Simulation summary

r²SCAN+rVV10 run on (110) Gd1 Pb11 Sb1 Te17 surface (No. 1) (remark: may be polar) finished: γ_surf = 0.4 J m-2
r²SCAN+rVV10 run on (0001) C5 Hf6 Sb2 surface (No. 166) finished: γ_surf = 0.2 J m-2
r2SCAN meta-GGA run on Ca4WO7 (P21), (100) surface (remark: perhaps lowered by a distortion) finished: γ_surf = 1.0 J m-2
r2SCAN meta-GGA run on Th2Ni11Zn6 (R-3m), (21-31) surface, no spin finished: γ_surf = 1.7 J m-2
r2SCAN meta-GGA run on calcium scandium hafnium nitride CaScHf3N5 (No. 186), (0001) facet finished: γ_surf = 1.6 J m-2
r2SCAN meta-GGA run on CuInPb2 intermetallic (No. 68), (010) facet finished: γ_surf = 0.3 J m-2
r2SCAN meta-GGA run on NiPd2Pt2 intermetallic (No. 123), (105) facet finished: γ_surf = 1.7 J m-2
r2SCAN meta-GGA run on (001) As1 Se2 Si1 Zr2 surface (No. 11) finished: γ_surf = 0.2 J m-2